Calculations on a surface Hf atom (bonded to 6 O, and to O of the adsorbate; 3.0 Å below the adsorbate-free surface's top heavy atom) beside intact adsorbed MeOH on amorphous HfO2 with a surface OH density of 6.7 nm⁻² (adsorbed at a surface density of 0.84 × 10¹⁴ per cm²) with HSE06 ΔSCF on r²SCAN+rVV10 geometries (remark: its lab check passed, but had no case like this; one small patch, and a learned potential made the glass; less sure for a transition metal in a compound) yield a core-level Hf 4f7/2 binding-energy shift (relative to the substrate's own line) of 0.43 eV.
Calculations on a Hf atom (in C8H21HfN2; bonded to H and 2 N, and to 2 O of the surface) of the adsorbed product of the step O-Hf(NEt2)3* → O-HfH(NEt2)2* + EtN=CHMe (earlier: Hf(NEt2)4 binds at O-H and loses NEt2 as HNEt2) on (101) surface of α-cristobalite SiO2 with a single-silanol density of 4.9 nm⁻² (adsorbed at a surface density of 0.61 × 10¹⁴ per cm²) with HSE06 ΔSCF on r²SCAN+rVV10 geometries (remark: not checked against measurements; the product may have lower forms; less sure for a transition metal in a compound) yield a core-level Hf 4f7/2 binding-energy shift (relative to Hf bonded to 4 N in gaseous Hf(NEt2)4) of 0.81 eV.
Calculations on a Hf atom (in HfI3; bonded to 3 I, and to 3 O of the surface) of the adsorbed product of the step O-H* + HfI4 → O-HfI3* + HI on hydroxylated (0001) surface of α-Al2O3 with a bridging OH density of 15.3 nm⁻² (adsorbed at a surface density of 0.73 × 10¹⁴ per cm²) with HSE06 ΔSCF on r²SCAN+rVV10 geometries (remark: not checked against measurements; the product may have lower forms; less sure for a transition metal in a compound) yield a core-level Hf 4f7/2 binding-energy shift (relative to Hf bonded to 4 I in gaseous HfI4) of -2.46 eV.
Calculations on a Hf atom (in Cl3Hf; bonded to 3 Cl, and to P of the surface) of the adsorbed product of the step HfCl4 → HfCl3* + Cl* on bare (110) face of InP (adsorbed at a surface density of 0.68 × 10¹⁴ per cm²) with r²SCAN ΔSCF on r²SCAN+rVV10 geometries (remark: not checked against measurements; the product may have lower forms; less sure, as electrons probably drifted into a level that the hole pulls down; less sure for a transition metal in a compound) yield a core-level Hf 4f7/2 binding-energy shift (relative to Hf bonded to 4 Cl in gaseous HfCl4) of -2.14 eV and a final-state (screening) part of the Hf 4f7/2 shift (relative to Hf bonded to 4 Cl in gaseous HfCl4) of -2.25 eV.